| Formula | Case | Functional | Remark | QCC C_Q for In-115 [MHz] | Electric field gradient asymmetry parameter |
|---|---|---|---|---|---|
| amorphous In-Ga-Zn-O (In:Ga:Zn = 2:1:3) | In atom (neighbours O at 2.14, 2.18, 2.18, 2.19 and 2.25 Å; H at 1.95 Å; nearest metal Zn at 3.06 Å; 1.95 Å from the defect) at an O vacancy holding one H (charge +1; as H on metal; the missing O was bonded to 3 In and 1 Zn; nearest metals In at 2.0 Å, In at 2.1 Å, Zn at 2.5 Å, In at 2.6 Å and Zn at 3.2 Å) | HSE06 on r²SCAN geometries | such values missed their lab check, which had only other elements; a learned potential made the glass | 107 | 0.55 |